DFT results

Calculations on Fe2Ga2Ge3 (space group I4/mmm, #139) with r²SCAN yield a magnetic moment of 0.0 μB/atom. Calculations on CsMnIO6 (space group P21/m, #11) with r²SCAN+U yield a density of 5.39 g/cm³, an energy above competing phases of 123 meV/atom and a states at Fermi level of 0.09 per eV per atom.